| Crystal | Case | Theory | Remark | IR intensity per cell with the field normal to the surface [km/mol] |
|---|---|---|---|---|
| (2×1) Si(001) with H termination everywhere else | band of the antisymmetric Si-H stretch of SiH3 bonded to Si (4 modes per cell) at the reacting site after the step Si2H6(g) → SiH3* + SiH3* (at the two atoms of one dimer (bare Si and bare Si)), cell area 2.4 nm² | DFT (PBEsol) | not checked against measurements; the product may have lower forms | 14 |